Simulation summary

amorphous SiO₂ surface with an OH density of 4.1 nm⁻², reaction OH* + phenol → OPh* + H2O, in-plane cell area 1.45 nm², pressure of the gas 10 Pa / transition-state theory on r2SCAN+rVV10 (remark: not checked against measurements; one patch of a glass that a learned potential made; the slab has a lower form) / Arrhenius activation energy of desorption of the gaseous product (250 °C): 0.47 eV / log10 of the prefactor of desorption of the gaseous product in s⁻¹ (250 °C): 15.6 / log10 of the rate constant of desorption of the gaseous product in s⁻¹ (250 °C): 11.1